Crystal & Theory & Remark & Adsorption energy of the adatom attached to the step from the lower terrace, free-atom reference (negative = bound) [eV] \\
\hline
homoepitaxial Cu adatom at a close-packed step of Cu(100), Si solute atoms sitting in every other site of the step edge & RPBE & the same calculation in r2SCAN+rVV10 missed its lab check on metal adatoms; the added element's arrangement is assumed & -2.784 \\